DFT results

otherwise H-passivated (110) surface of Si, band of the Si-Cl stretch of Cl bonded to Si (mixed with the motion of the slab's own bonds; one mode per cell) at the reacting site before the step Cl* + H* → HCl(g) (at two bonded surface atoms (Si-Cl and Ge-H)), 1.3 nm² per periodic cell / rev-vdW-DF2 (remark: not checked against measurements) / out-of-plane IR intensity per cell: 14 km/mol
the gas-phase reaction Al(N(CH3)2)2(MeCp) → Al(cyclo[C(CH2)CHCHCHCH])(N(CH3)2) + HN(CH3)2 / RPBE//PBE0-D3(BJ) (remark: not checked against measurements) / molar enthalpy of reaction at 298 K: 152.6 kJ/mol
α-quartz SiO2 (space group P3221), interstitial Au, charge +2, spin 1/2, about C2 symmetry, nucleus: O with 2 Si at 1.62 to 1.66 Å, 2.58 Å from the atom with the most spin, mean of 2 alike / r2SCAN on HSE06 geometries / ¹⁷O NQCC: -4.83 MHz / integrated spin magnetization in the atom's Voronoi volume: 0.038 electrons
an isolated pair of neutral Na and Br atoms, lowest electronic state found, classical scattering by the repulsive part of the potential, by centre-of-mass energy / scalar-relativistic Hartree-Fock (remark: not checked against measurements) / momentum-transfer cross section at 100 eV: 3.14 Å² / momentum-transfer cross section at 300 eV: 1.79 Å² / momentum-transfer cross section at 1000 eV: 0.884 Å² / momentum-transfer cross section at 3000 eV: 0.399 Å²
bare Ru(0001), reaction C4H10O3P* + H2O → BuPO3H2 + OH* at a full inhibitor layer of butylphosphonic acid (bound by BuPO3H2 → PC4H10O3* + ½ H2; 5.7 per nm²), 1.57 nm² cell / RPBE//r2SCAN+rVV10 (remark: r2SCAN+rVV10 missed its lab check on layers' densities and losses; a higher saddle may lie on the way; a lower path may exist; includes a rearrangement of the surface) / energy barrier with respect to the adsorbed state: 2.48 eV
isolated Zn⁰–Ag⁰ atom pair, lowest state found, E(AB) − E(A) − E(B) / scalar-relativistic PBE0 (remark: not checked against measurements) / two-body interaction energy at 0.7 Å separation: 637.5 eV / two-body interaction energy at 0.8 Å separation: 388.1 eV / two-body interaction energy at 0.9 Å separation: 244.5 eV / two-body interaction energy at 1 Å separation: 156.6 eV / two-body interaction energy at 1.1 Å separation: 100.9 eV / two-body interaction energy at 1.2 Å separation: 63.96 eV
reaction Ir(chd)* → Ir* + chd* on Ir(111), chd: 1,3-cyclohexadiene / harmonic transition-state theory on r2SCAN+rVV10//rev-vdW-DF2 (remark: the same calculation in rev-vdW-DF2 missed its lab check on barriers; DFT didn't follow the whole path) / base-10 logarithm of the forward reaction rate constant in s⁻¹ at 200 °C: 1.4 / base-10 logarithm of the forward reaction rate constant in s⁻¹ at 300 °C: 3.1 / base-10 logarithm of the forward reaction rate constant in s⁻¹ at 400 °C: 4.3 / 300 °C reverse rate constant per site at unit coverages, log10(k/s⁻¹): 8.3
cleavage of the Si(NCO)–H bond in gas-phase SiH(NCO) / ωB97M-V//ωB97X-D3(BJ) (remark: not checked against measurements) / bond dissociation energy at 0 K: 3.13 eV
InGaZnO4 (amorphous, quench rate = 3 K/ps), Ga atom (bonded to 4 O; 3.31 Å from the defect) at an O vacancy (charge 0; the missing O was bonded to 2 In and 1 Ga; nearest metals Ga at 1.6 Å, In at 1.8 Å, In at 2.4 Å, Ga at 3.3 Å and Zn at 3.4 Å) / r2SCAN (remark: such values missed their lab check; a learned potential made the glass) / nuclear quadrupole coupling constant C_Q of ⁷¹Ga: -17.6 MHz / electric field gradient asymmetry parameter: 0.61
Co(CH3CH(CH2)CH3)(tmeda)Cl adsorbed on Al/Co-terminated CoAl(110), tmeda: tetramethylethylenediamine / rev-vdW-DF2 (remark: a bond is so stretched that an adsorbate may be little more than its pieces) / C–H bond length in the adsorbate: 1.15 Å / Co–N bond length in the adsorbate: 2.18 Å / longest intra-adsorbate C-N bond length: 1.49 Å / Co–Cl bond length in the adsorbate: 2.38 Å
gas-phase dissociative electron attachment e⁻ + Se(OEt)2 → Se(OEt)⁻ + OEt / ωB97M-V//ωB97X-D3(BJ) (remark: not checked against measurements; a structure keeps a stray imaginary mode) / thermochemical reaction threshold ΔE(0 K): 0.52 eV
RuAl (space group Pm-3m, No. 221), free-standing (111) slab, 0.78 nm thick,, 9 atomic layers, Al-terminated on both sides, ordered H adlayer of 6.5 atoms/nm² on the top surface / RPBE on rescaled r2SCAN geometries (remark: not checked against measurements) / hydrogen adsorption energy ΔE_ads per adatom (referenced to ½ H2, negative if favorable, without zero-point correction): -0.71 eV
4H-SiC (P63mc) with Te on 2.78% of the Si sites (1.3×10²¹ cm⁻³), periodic array of neutral dopants, site beside 4 C (quasi-cubic), at the undoped r2SCAN lattice, site symmetry m, no spin-orbit coupling / LAK on r2SCAN geometries (remark: not checked against measurements; another form is close in energy, and other methods may prefer it) / computed mean energy of the Te p level in the gap (above the valence band edge): 2.09 eV / computed bottom of the Te p level in the gap (above the valence band edge): 1.92 eV / computed top of the Te p level in the gap (above the valence band edge): 2.30 eV / occupation of the Te p level between the VBM and CBM: 100 % / share on Te of the Te p level in the gap: 33 %
Zn at the Σ5 (310)[001] symmetric tilt grain boundary in fcc Cu, substituting for Cu, 4.95 solute atoms per nm² / PBEsol + Landauer transport (remark: the same calculation in r2SCAN missed its lab check on pure metals' clean boundaries; may not be converged) / ΔRA relative to the clean boundary: -0.019 fΩ m² / RA product: 0.132 fΩ m² / mean electron reflection probability: 13.2 % / area-normalized Landauer conductance: 0.9975 ×10¹⁵ S/m²
amorphous Al2O3 with 7.2 OH per nm², reaction O-[C4H12NSi]* + HfCl4 → O-HfCl3* + [C4H12NSi]Cl at a full inhibitor layer of bis(dimethylamino)dimethylsilane (bound by SiMe2(NMe2)2 + H* → SiC4H12N* + C2H7N; 1.8 per nm²), 1.11 nm² cell / r2SCAN+rVV10 (remark: not checked against measurements; one patch of a glass that a learned potential made; the separated products may be too high; the slab has a lower form) / ΔEr for non-interacting reactants going to non-interacting products: -0.65 eV
an isolated pair of neutral Na and Xe atoms, lowest electronic state found, relative to the separate atoms / scalar-relativistic r2SCAN (remark: not checked against measurements) / two-body interaction energy at 3.25 Å separation: 0.109 eV / two-body interaction energy at 3.5 Å separation: 0.058 eV / two-body interaction energy at 3.75 Å separation: 0.028 eV
amorphous ZrN, melt-quenched / PBEsol (remark: a learned potential made the glass) / density d: 6.40 g/cc / volume change from the Fm-3m crystal with as many atoms (uncertain by 0.5 points or more): 15.6 %
2H-AlN, carbon in an interstitial position, net spin moment: 1 μB for charge -1, 0 μB for charge -2, metastable defect configuration for charge -1 / r2SCAN (remark: such barriers missed their lab check, and real ones can be far lower) / electron capture barrier Eb (classical, CCD, initial charge state q = -1): 0.01 eV / Marcus barrier height for electron trapping at the defect with charge -1: 0.01 eV / non-radiative hole-capture barrier by Marcus theory, starting from charge state -2: 2.19 eV
vacant O site in amorphous In–Ga–Zn oxide (In:Ga:Zn = 5:1:3), sample #1, 168 atoms / HSE06 (relaxed in HSE06) + transition-state theory with r2SCAN prefactors (remark: a learned potential made the glass; not checked against measurements; a lower path may be missing) / base-10 logarithm of the defect diffusivity in cm²/s at 100 °C in the +2 charge state: -19.1 / base-10 logarithm of the defect diffusivity in cm²/s at 200 °C in the +2 charge state: -15.7 / base-10 logarithm of the defect diffusivity in cm²/s at 300 °C in the +2 charge state: -13.4 / base-10 logarithm of the defect diffusivity in cm²/s at 400 °C in the +2 charge state: -11.9
bare Co(0001), C atom (bonded to O and 2 C, and to Co of the surface; one of 2 alike) of intact adsorbed acetylacetone (enol), coverage 1.19 per nm² / PBEsol ΔSCF on r2SCAN+rVV10 geometries (remark: not checked against measurements) / core-level C 1s binding-energy shift (relative to C bonded to O and 2 C in gaseous Hacac, 1.31, 1.38 and 1.49 Å from its heavy neighbours, after adding the adsorbate-free surface's work function): -2.21 eV
m-HfO2, aluminum-for-hafnium substitution, charge +1, spin 1, about C1 symmetry, nucleus: O with 3 Hf at 2.03 to 2.18 Å, 2.71 Å from the atom with the most spin / DD-PBE0 on HSE06 geometries (remark: a lower, rearranged state exists) / isotropic part of the ¹⁷O hyperfine tensor: -5.49 MHz / axial component of the ¹⁷O hyperfine tensor, (A∥ − A_iso)/2: -4.66 MHz / integrated spin magnetization in the atom's Voronoi volume: 0.055 electrons
bixbyite Y2O3, hafnium-for-yttrium substitution, charge +1, on the Y site with 6 O at 2.25 to 2.33 Å, atom: Y with 6 O at 2.26 to 2.37 Å, 3.5 Å from the defect / r2SCAN ΔSCF (remark: such values missed their lab check, which had only other elements) / Y 3d XPS chemical shift vs. the equivalent site in the defect-free crystal: 0.37 eV / Y 3d core-level shift with respect to the site-averaged pristine bulk value: 0.45 eV / initial-state Y 3d binding-energy shift with respect to the corresponding site in the pristine crystal: 0.37 eV / final-state term of the Y 3d CLS (referenced to the equivalent site in the defect-free bulk): 0.00 eV
substitutional Ir atom in the top layer of Mo(110) / rev-vdW-DF2 / h_Ir above the clean-surface top atomic plane: -0.09 Å / shift of Ir from its lattice site: 0.09 Å / shortest Ir–Mo distance: 2.63 Å / net Bader charge of Ir: -1.13 e / maximum host-atom displacement: 0.06 Å
the gas-phase dissociative ionization e⁻ + W(C2H4)(CO)4 → W(C2H4)(CO)3 + CO⁺ + 2 e⁻ / r2SCAN-D4//ωB97X-D3(BJ) (remark: not checked against measurements) / thermochemical reaction threshold ΔE(0 K): 15.92 eV